Simulation summary

Task: estimate the DFT-PBEsol result for diffusion of the S_O-V_O complex in zincite (ZnO) (path: the lowest for long-range travel within one plane, charge +2) (remark: a rival form or path lies close; not checked against measurements).
Answer: ΔVm (> 0 if the migration barrier rises under compression) -5.1 Å³, dE_m/dε for in-plane biaxial strain, (001) plane (ε > 0 in tension) 74 meV/%, minimum strain derivative of the migration barrier over orientations, uniaxial stress along [100] (tensile strain positive) -18 meV/% and upper limit over orientations of the slope of hopping barrier versus tensile strain, uniaxial loading along [100] 82 meV/%